First-principles data

Crystal & Space group & Theory & Calculated E$_{g}$^dir [eV] & lab value \\
\hline
cadmium selenide & R$\bar{3}$m, no. 166 & HSE & 1.428 & CdSe (P63mc): band gap 1.8 eV (295 K) \\